Calculated properties

- a-SiO2 (4.1 OH/nm²), band of the torsion of CH3 bonded to C (mixed with the Hf-N stretch of N bonded to two C and Hf; one mode per cell) at the reacting site before the step (O)2Hf(NEtMe)2* + H2O → (O)2Hf(NEtMe)(OH)* + HNEtMe (earlier: Hf(NEtMe)4 binds at O-H and loses NEtMe as HNEtMe, then the grafted group loses NEtMe as HNEtMe to another O-H), simulation cell of 1.5 nm²: DFT-PBEsol (remark: not checked against measurements; one small patch, and a learned potential made the glass; less sure, as it couples to atoms that were held) infrared intensity per cell for polarization perpendicular to the surface 0.4 km/mol